Calculated properties

Q: What does RPBE on r²SCAN geometries give for K migration by the vacancy mechanism in V2AlC [P63/mmc] (on Al's site, paired with a vacancy of Al) (remark: the same calculation in r2SCAN missed its lab check)?
A: The activation energy of diffusion at a fixed vacancy concentration is 0.26 eV.

Q: What does rev-vdW-DF2 give for the reaction RuCp2* → Ru(Cp)* + (Cp)* on Ru(10-15) precovered with 8.9 O per nm² (1.69 nm² of surface per periodic cell) (remark: this method missed its lab check on clean surfaces' barriers; the layer rearranges into a higher form than its reference, and a lower one may exist; an adsorbate's ring lies on the surface, and has nearly left its metal; the layer has a lower arrangement that the search missed; the search may have missed a lower arrangement of the layer)?
A: The activation barrier relative to the adsorbed reactant is 0.47 eV.

Q: What does HSE06 ΔSCF on r²SCAN geometries give for a Mg-for-B substitution neighboring a Si-for-B substitution in h-boron nitride (at the measured lattice, charge 0, atom: N with 1 B at 1.39 Å, 1 Si at 1.61 Å and 1 Mg at 1.97 Å, 1.6 Å from the defect) (remark: such values missed their lab check)?
A: The N 1s core-level shift relative to the perfect crystal is -2.02 eV.

Task: estimate the DFT (r2SCAN) result for a Be-for-Ga substitution neighboring a Se-for-As substitution in gallium arsenide (GaAs) (charge 0, C3v symmetry, local vibrational mode: the 2nd highest of 2).
Answer: kinetic energy distribution (KED) fraction for the Be atom in the defect 0.90, fraction of the mode's kinetic energy on an As atom 2.28 Å from the defect's Be (largest fraction among 3 such atoms) 0.02, mode kinetic energy fraction on As at 2.28 Å from the defect Be atom (2nd highest value among 3 such neighbors) 0.02, fraction of the mode's kinetic energy on an As atom 2.28 Å from the defect's Be (3rd largest fraction among 3 such atoms) 0.02 and angle between ⟨111⟩ and the displacement of the defect Be atom 0 deg

Q: What does PBEsol (partly with r²SCAN force constants) + T-matrix and Boltzmann transport give for a Sb-for-Zn substitution in zinc selenide (ZnSe) (charge state +1, free-carrier scattering neglected) (remark: the same calculation in r2SCAN missed its lab check on dopants that give free carriers; the defect's scattering is probably a little low; from a small supercell, whose images affect the defect strongly)?
A: The phonon thermal conductivity at 300 K and a defect density of 1 × 10¹⁷ cm⁻³ is 18.1 W/(m K), the lattice thermal conductivity (LTC) with 1 × 10^18 defects/cm^3 at T = 300 K is 17.4 W/(m K), the lattice thermal conductivity at 300 K for a defect concentration of 1 × 10¹⁹ cm⁻³ is 14.7 W/(m K), the phonon thermal conductivity at 300 K and a defect density of 1 × 10²⁰ cm⁻³ is 9.44 W/(m K) and the lattice thermal conductivity at 300 K for a defect concentration of 1 × 10²¹ cm⁻³ is 4.24 W/(m K).

Q: What does HSE06-D3(BJ)//r²SCAN+rVV10 with a CCSD(T) cluster correction give for the etch step (*O)Si(OH)3 + H2O(g) + H2O(g) → *OH + H2O(g) + Si(OH)4(g) (H2O breaking the last Si-O back bond, with a second H2O as the proton's relay; once the site has reacted with 2 H2O) on amorphous SiO2 terminated with free OH groups at 1.4 per nm² (Si site, reactant r(Si-O) = 1.62, 1.62, 1.63, 1.64 Å, rupture of the 1.64 Å bond, A_cell = 1.45 nm²) (remark: not checked against measurements; one patch of a glass that a learned potential made; one site of one small amorphous model; the surface is metastable, as it has a lower form)?
A: The total binding energy of the two coadsorbed reactants relative to the free molecules and surface (negative if bound) is -1.11 eV, the reaction energy from separated reactants to separated products is 0.96 eV, the energy of the adsorbed products relative to the separated reactants is -0.67 eV and the ΔE_des for removal of both gas-phase products is 1.63 eV.

Task: estimate the r²SCAN+rVV10 result for the reaction Sn (second layer) + Ge (top layer) → Sn (top layer) + Ge (second layer) (direct exchange between the top two layers; the two bonded atoms swap places directly, with no adatom or vacancy to help) on Ge(001)-(2×1):Cl (cell cross-section 2.56 nm² parallel to the surface).
Answer: ZPE correction to the reaction energy 0.00 eV

Q: What does hybrid DFT (HSE06) give for a Cd-for-Zr substitution in monoclinic zirconia (charge -1, spin 1/2, about C1 symmetry, nucleus: Cd with 7 O at 2.16 to 2.48 Å, part of the defect, 2.48 Å from the atom with the most spin) (remark: this charge is never the stable one; the isotropic part lacks core polarization)?
A: The Fermi contact coupling constant of ¹¹¹Cd is 132 MHz and the anisotropic ¹¹¹Cd hyperfine coupling constant b (A∥ = a + 2b) is -10.9 MHz.

Q: What does RPBE give for the Σ = 5 (210) symmetric tilt boundary about [001] in fcc copper decorated with substitutional gold (1 Au atom per 0.14 nm² of GB, loaded normal to the GB at 0 K, lateral dimensions fixed, 30-site bicrystal, minimum width 3.6 Å, GB spacing 12 Å, strain relative to the clean bicrystal length, tension positive)?
A: The stress along the loading direction at 0% strain is -3.8 GPa, the stress along the loading direction at 3% strain is 1.0 GPa, the stress along the loading direction at 6% strain is 5.0 GPa, the stress along the loading direction at 9% strain is 8.0 GPa, the stress along the loading direction at 12% strain is 10.4 GPa and the stress along the loading direction at 15% strain is 12.4 GPa.

Task: estimate the r²SCAN + T-matrix and Boltzmann transport result for a Sc-for-Al substitution in sapphire (alumina) (q = -1, 1 unpaired spin, defect density 1e20 cm⁻³, without phonon-carrier scattering) (remark: this method missed its lab check on dopants that give free carriers; leaves out scattering by the defect's spin or reorientation).
Answer: mean phonon-defect scattering rate at 2 THz (mass perturbation only) 0.033 ns⁻¹, mean phonon-defect scattering rate at 3 THz (mass perturbation only) 0.20 ns⁻¹, mean phonon-defect scattering rate at 4 THz (mass perturbation only) 0.79 ns⁻¹, mean phonon-defect scattering rate at 6 THz (mass perturbation only) 9.7 ns⁻¹, mean phonon-defect scattering rate at 8 THz (mass perturbation only) 39 ns⁻¹ and mean phonon-defect scattering rate at 12 THz (mass perturbation only) 24 ns⁻¹

Q: What does hybrid DFT (HSE06) give for V_C near the interface of SiO2 on the 4H polytype of SiC, (1-100) face (0.2 Å deep in the 4H-SiC at interface 2, bonded to 1 O atoms and 3 Si atoms) (remark: one site in one model; a metastable level; the defect moves or rebonds away from this site; includes a wider rearrangement of the stack; this method missed its lab check; includes rebonding)?
A: The vertical (+1 → 0) level relative to the valence band maximum of 4H-SiC is 1.27 eV, the Franck-Condon relaxation energy in charge state 0 after the vertical transition from +1 is 1.19 eV and the ΔQ (+1/0) is 4.1 amu^½ Å.

Q: What does r²SCAN+rVV10 give for aminated m-HfO2(001) (3.8 bridging NH2, 3.8 bridging OH per nm²) with adsorbed B2H6 (molecularly adsorbed at 0.95 per nm²) (remark: not checked against measurements; the surface is metastable, as it has a lower form)?
A: The energy of adsorption, negative when adsorption is favorable is -0.41 eV.